HfNTe (space group R-3m), (0001) surface | r²SCAN | γ_surf: 0.0 J/m2